DFT results

When Hf2ZrSe3Te3 in No. 156 ((0001)-plane biaxial strain: -0.5%) is calculated with LDA+SOC, the DOS within ~0.2 eV of EF is 0.276 states/eV per atom.

We ran LDA on ZrMoN2 in P-6m2 and found that its DOS within ~0.2 eV of EF is 0.518 states/eV per atom and its Fermi-surface average of vF is 2.721 10⁵ m/s.